Simulation summary

Ag$_{2}$HgSI$_{2}$ (Cmc2$_{1}$), (310) surface plane; r2SCAN+rVV10; ionization potential: 6.15 eV
Ti (P4132), (310) surface; r2SCAN meta-GGA; surface formation energy: 1.91 J m-2 [experimental value: Ti (P63/mmc): mean surface energy 1.7 J/m²]